First-principles data

Task: estimate the r2SCAN result for an H atom (neighbours In at 1.77 Å (which has 5 O); nearest O at 2.44 and 2.62 Å) at an O vacancy holding one H (charge 0; as H on metal; the missing O was bonded to 1 In, 1 Ga and 2 Zn; nearest metals Ga at 1.8 Å, Zn at 2.1 Å, In at 2.4 Å, Zn at 2.5 Å and Ga at 3.5 Å) in amorphous InGaZnO<sub>4</sub> quenched at 3 K/ps (remark: not checked against measurements; a learned potential made the glass; it may ionize in a larger cell; this form is never the stable one in HSE06).
Answer: isotropic ¹H hyperfine coupling 72.8 MHz, principal ¹H hyperfine value (smallest in size) 69.3 MHz, principal ¹H hyperfine value (middle in size) 70.0 MHz and principal ¹H hyperfine value (largest in size) 79.0 MHz

Q: What does scalar-relativistic ωB97M-V give for a neutral V atom interacting with a neutral I atom in vacuum (head-on approach along the lowest potential curve found, at the stated c.m. energy) (remark: not checked against measurements)?
A: The distance of closest approach (at 1 eV) is 1.947 Å, the distance of closest approach (at 3 eV) is 1.862 Å, the distance of closest approach (at 10 eV) is 1.677 Å, the distance of closest approach (at 30 eV) is 1.437 Å, the distance of closest approach (at 100 eV) is 1.139 Å and the distance of closest approach (at 300 eV) is 0.871 Å.

Q: What does r2SCAN give for O interstitial in amorphous In-Zn-O (In:Zn = 1:2) (at a site where it rests at charge 0 as a peroxide ion, with O bonded to Zn at 2.04 Å, Zn at 2.05 Å, Zn at 2.11 Å, and O bonded to Zn at 2.01 Å, Zn at 2.02 Å, Fermi level at the conduction band minimum, against ½O2) (remark: a learned potential made the glass; not checked against measurements, and a related check on crystals missed; one site in one model)?
A: The formation energy (charge 0) is 0.29 eV.

Q: What does r2SCAN on r2SCAN+rVV10 geometries give for a Ge atom (in ClGe; bonded to Cl, and to 3 Ir of the surface) of reacted GeCl4 (split into ClGe (on Ir) and 3 × Cl (on Ir)) on Ir(111) surface with a 1/4 ML (2×2) oxygen overlayer in fcc hollow sites (θ = 0.98 nm⁻²) (remark: other products may be lower)?
A: The Bader charge of Ge (ground state) is 1.10 e, the Bader charge of Ge (with the core hole, counting its charge) is 0.89 e and the adsorbate's gain of Bader electrons with the core hole (which overstates the charge transfer) is 1.15.

Task: estimate the HSE06 ΔSCF on r2SCAN geometries result for an O atom occupying a S lattice site next to a F atom occupying a S lattice site in molybdenite (MoS<sub>2</sub>) in P6<sub>3</sub>/mmc (2H polytype, at the measured lattice, charge +1, atom: O with 3 Mo at 2.04 Å and 1 F at 2.38 Å, part of the defect) (remark: such values missed their lab check).
Answer: core-level O 1s binding-energy shift (relative to O on S's site at charge 0) 0.75 eV

Q: What does r2SCAN ΔSCF on r2SCAN+rVV10 geometries give for a C atom (in C2H6N; bonded to 3 H and N; one of 2 alike) of reacted Mo(NMe2)4 (split into C6H18MoN3 (on O) and C2H6N (on Si)) on dried amorphous SiO2, with strained, exposed Si and 1.4 free OH per nm² (coverage 0.69 per nm²) (remark: its lab check passed, but had no case like this; one small patch, and a learned potential made the glass; the surface is metastable, as it has a lower form; other products may be lower)?
A: The core-level C 1s binding energy (from the vacuum level of the adsorbate-free surface, calibrated to one measured line) is 290.96 eV.

Q: What does r2SCAN-D4/SMD//B3LYP-D4 give for Si-C bond oxidation by H<sub>2</sub>O<sub>2</sub>(aq) (low-k organosilicate, cluster model SiF<sub>3</sub>-CH<sub>3</sub>) (microsolvated by 3 additional H2O, c(etchant) = 1 mol/L, oxidation in multiple steps) (remark: this method missed its lab check; the change with temperature is unreliable)?
A: The log10 of the Eyring rate per bond in s⁻¹ (80 °C, 1 mol/L of etchant) is -0.4.

Q: What does PBEsol give for magnesium- and zirconium-codoped wurtzite GaN, with 16.7% and 16.7% of cation sites occupied, respectively (single-domain (0001) epitaxial film, -2% biaxial strain, alloy modeled by one Ga<sub>32</sub>Mg<sub>8</sub>Zr<sub>8</sub>N<sub>48</sub> SQS) (remark: not checked against measurements)?
A: The elastic constant C11 is 283 GPa, the elastic constant C12 is 142 GPa, the elastic constant C13 is 113 GPa, the elastic constant C33 is 274 GPa and the elastic constant C44 is 63 GPa.